First-principles data

MACE-MPA-0 (machine-learned potential) gives Si substituting for Ge (site 1 of 3) in Ti3Nb3Ge4 (C2) (1 in 12) a substitution energy E_sub of -0.29 eV.